Calculated properties

formula & case & functional & remark & result \\
\hline
amorphous HfO2 with 6.7 OH per nm² & reaction O-[C4H12NSi]* + HfCpCl3 → O-Hf(C5H5)Cl2* + [C4H12NSi]Cl (HfCpCl3 = trichloro(cyclopentadienyl)hafnium) at a full inhibitor layer of bis(dimethylamino)dimethylsilane (bound by SiMe2(NMe2)2 + H* → SiC4H12N* + C2H7N; 1.7 per nm²), less one molecule per cell,, 1.19 nm² cell, gas at 10 Pa & transition-state theory on HSE06-D3(BJ)//r²SCAN+rVV10 & not checked against measurements; one patch of a glass that a learned potential made; with estimated vibrations & log10 of the net turnover frequency in s⁻¹ at 150 °C, neglecting competing reactions -18.7; log10 of the net turnover frequency in s⁻¹ at 250 °C, neglecting competing reactions -13.4; log10 of the net turnover frequency in s⁻¹ at 350 °C, neglecting competing reactions -11.6 \\
amorphous SiO$_2$ with 4.1 OH per 100 Å² of surface & reaction [C6H4N3]* + Ru(tmm)(CO)3 → [C6H4N3]Ru(tmm)(CO)2* + CO (Ru(tmm)(CO)3 = tricarbonyl(trimethylenemethane)ruthenium) at a full inhibitor layer of benzotriazole (bound by benzotriazole + OH* → C6H4N3* + H2O; 2.1 per nm²), less one molecule per cell,, lateral cell area 1.45 nm², under 10 Pa of gas & transition-state theory on ωB97M-V//r²SCAN+rVV10 & not checked against measurements; a lower path may exist; an unconfirmed saddle; one patch of a glass that a learned potential made; the reference layer relaxed to a lower form; the slab has a lower form; with estimated vibrations & log10 of the net turnover frequency in s⁻¹ at 150 °C, neglecting competing reactions -15.7; log10 of the net turnover frequency in s⁻¹ at 250 °C, neglecting competing reactions -12.9; log10 of the net turnover frequency in s⁻¹ at 350 °C, neglecting competing reactions -10.9 \\
bare Ru(0001) & reaction CoCp(CO)2 → Co(C5H5)(CO)* + CO* (CoCp(CO)2 = dicarbonyl(cyclopentadienyl)cobalt) at a full inhibitor layer of acetylacetone (enol) (bound by Hacac → C5H7O2* + ½ H2; 2.5 per nm²), 1.57 nm² cell, gas at 10 Pa & transition-state theory on rev-vdW-DF2//r²SCAN+rVV10 & not checked against measurements; from a constrained structure, not a true saddle; its electronic state is in doubt; the inhibitors move aside, over an unknown barrier; the top may be a constrained point on the way into the layer; with estimated vibrations & log10 of the net turnover frequency in s⁻¹ at 150 °C, neglecting competing reactions -6.0; log10 of the net turnover frequency in s⁻¹ at 250 °C, neglecting competing reactions -5.1; log10 of the net turnover frequency in s⁻¹ at 350 °C, neglecting competing reactions -4.4 \\
amorphous Si3N4 with 4.3 NH2 and 4.3 NH per nm² & reaction N-H* + Hf(NMe2)4 → N-Hf(NMe2)3* + HNMe2 (Hf(NMe2)4 = tetrakis(dimethylamido)hafnium) at a full inhibitor layer of 1,2,4-triazole (bound by triazole + NH2* → C2H2N3* + NH3; 3.4 per nm²), 1.16 nm² cell, gas at 10 Pa & transition-state theory on optB88-vdW//r²SCAN+rVV10 & not checked against measurements; its edge-sharing tetrahedra may be unusually reactive; no saddle was found; one patch of a glass that a learned potential made; the products lie above the transition state; the slab has a lower form; with estimated vibrations & log10 of the net turnover frequency in s⁻¹ at 150 °C, neglecting competing reactions -8.3; log10 of the net turnover frequency in s⁻¹ at 250 °C, neglecting competing reactions -7.9; log10 of the net turnover frequency in s⁻¹ at 350 °C, neglecting competing reactions -7.7 \\
amorphous Al2O3 with 7.2 OH per nm² & reaction C6H5FN* + H* → FC6H4NH2 at a full inhibitor layer of FC6H4NH2 (bound by FC6H4NH2 + OH* → C6H5NF* + H2O; 3.6 per nm²), 1.11 nm² cell & transition-state theory on optB88-vdW//r²SCAN+rVV10 & r2SCAN+rVV10 missed its lab check on layers' densities and losses; one patch of a glass that a learned potential made; the loss may only thin the layer; the slab has a lower form & log10 of the net turnover frequency in s⁻¹ at 150 °C, neglecting competing reactions 1.7; log10 of the net turnover frequency in s⁻¹ at 250 °C, neglecting competing reactions 4.9; log10 of the net turnover frequency in s⁻¹ at 350 °C, neglecting competing reactions 6.8; log10 of the net turnover frequency in s⁻¹ at 450 °C, neglecting competing reactions 7.8 \\